Simulation summary

crystal; symmetry; case; experimental value; functional; remark; result
Al2ZnNiZr2; C2/m; -; -; LDA; -; electronic density of states near the Fermi level (within about 0.2 eV) 0.742 states/eV per atom
(11-20)-oriented Li4PCl surface; R-3m; 4.2 Å thick film; -; PBEsol; -; "average nearest-neighbour interatomic distance 2.350 Å; extent of the slab's atomic coordinates along the surface normal 2.044 Å; closest atom–atom distance 2.330 Å"
CsGeBr2Cl; Cm; (010) surface, 8.0 Å film; -; HSE06@PBE; -; computed band gap 3.96 eV
RuCoNi2Ge4; Pm; neutral Co vacancy (site 2 of 2), 32-atom cell; -; PBE; -; "electronic density of states near the Fermi level (within about 0.4 eV) 0.414 states/eV per atom; spin polarization around the Fermi energy -5.38 %; net magnetic moment of the simulation cell (spin only) 0.419 μB; largest on-site spin moment 0.235 μB"
cobalt monoaluminide (CoAl); C2/m; -; -; r2SCAN; -; "electronic density of states near the Fermi level (within about 0.4 eV) 0.588 states/eV per atom; spin polarization around the Fermi energy -30.56 %; largest on-site spin moment 0.919 μB"
(110)-oriented NiRuHf2 surface; P4/mmm; 6.7 Å thick film; -; WC; -; electronic density of states near the Fermi level (within about 0.2 eV) 0.669 states/eV per atom
InSc3N4; Cmmm; neutral N vacancy (next to 1 In and 5 Sc), periodic cell with 32 atoms; -; PBEsol; -; "computed largest energy gap near the Fermi level 0.357 eV; computed gap between the highest occupied and lowest unoccupied levels 0.000 eV"
Nb3ZrC2N2; P3m1; -; -; PET-OMat-S (machine-learned potential); -; K_0 268 GPa
Ga3Te2S; C2/m; -; -; PET-MAD-S 1.6+D3(BJ) (machine-learned potential); -; "Voigt–Reuss–Hill shear modulus 15.14 GPa; VRH-averaged elastic modulus E 37.31 GPa; max. Γ phonon freq. (computed cell) 348.1 cm^-1; ν_H 0.232"
PbSnSe2; R-3m; -; -; PET-OMAD-S (machine-learned potential); -; V/N 27.4 Å³/atom
magnesium silicon nitride (MgSiN2); R3m; (11-20) surface, 4.6 Å thick film; bulk MgSiN2 (Pna21): band gap 5.6 eV (X-ray emission and absorption); HSE06@PBE; -; computed band gap 2.51 eV
MoWNbSi6; Fmm2; neutral Si vacancy (next to 1 Mo, 3 Nb, 5 Si and 1 W), vs. pure elements, 27 atoms/cell; -; PBE; doubtful: it includes the strain energy of another functional's geometry; defect formation energy 2.87 eV
SnHfPb2O6; Pmm2; -; -; PBEsol; -; "a-axis lattice constant 4.099 Å; unit-cell parameter b 8.152 Å; length of lattice vector c 4.168 Å; ρ_calc 9.628 g/cm^3; average nearest-neighbour interatomic distance 2.128 Å; Sn–neighbour distance averaged over the 6 closest atoms 2.061 Å"
(111)-oriented L12 FePd3 surface; Pm-3m; 4.4 Å thick film; -; PBEsol; -; "average nearest-neighbour interatomic distance 2.552 Å; extent of the slab's atomic coordinates along the surface normal 2.234 Å; closest atom–atom distance 2.552 Å"
AlCuTi2; P4/mmm; neutral Cu-on-Al antisite defect, vs. pure elements, 32 atoms/cell; -; r2SCAN; doubtful: it includes the strain energy of another functional's geometry; defect formation energy 0.84 eV
cubic SrSnO3; Pm-3m; -; -; rigid-ion Morse (force field); -; max. Γ phonon freq. (computed cell) 881.5 cm^-1
InAlK2Te4; I-42m; -; -; PBE+D3(BJ); -; V/N 32.4 Å³/atom
PbAu2BaO4; C2/m; -; -; PW91; doubtful; electronic density of states near the Fermi level (within about 0.2 eV) 0.190 states/eV per atom
L10 NiFe; P4/mmm; (110) surface, 8.9 Å film; -; CHGNet 0.3.0 (machine-learned potential); -; surface energy σ 1.36 J m⁻²
Sc2O3; C2/m; (100) surface, 11.3 Å film; -; PBEsol; -; surface energy σ 1.01 J m⁻²
TiSnBa2O6; Amm2; neutral Ti interstitial, periodic cell with 30 atoms; -; PBE; -; largest host-atom relaxation distance 1.939 Å
(100)-oriented Si3C2Ge surface; I-4m2; 8.2 Å thick film; -; PBEsol; -; work function φ 4.47 eV
Bi2SSeTe; R3m; sheet, 3 monolayers; -; PBE+D3(BJ); doubtful; E_vac − E_VBM 4.61 eV
Pb6S3SeTe2; P2/m; In substituting for Pb (next to 4 S and 2 Te), 1 in 12; -; PBE; -; "a-axis lattice constant 7.592 Å; unit-cell parameter b 4.417 Å; length of lattice vector c 10.80 Å; average of the 6 shortest interatomic distances from the doping site 3.107 Å; lattice volume change on a per-atom basis -0.610 %"